First-principles data

1. 4H-silicon carbide (#186), Au_{C} center, 4H polytype, hexagonal (h) C site, charge +1, no free-carrier scattering, 1e20 defects/cm³: r2SCAN + T-matrix and Boltzmann transport (remark: this method missed its lab check on dopants that give free carriers; the defect's scattering is probably a little low) mean inverse phonon lifetime at 2 THz from defect-induced force-constant changes alone 56 ns⁻¹, mean inverse phonon lifetime at 3 THz from defect-induced force-constant changes alone 710 ns⁻¹, mean inverse phonon lifetime at 4 THz from defect-induced force-constant changes alone 110 ns⁻¹, mean inverse phonon lifetime at 6 THz from defect-induced force-constant changes alone 96 ns⁻¹, mean inverse phonon lifetime at 8 THz from defect-induced force-constant changes alone 190 ns⁻¹, mean inverse phonon lifetime at 12 THz from defect-induced force-constant changes alone 140 ns⁻¹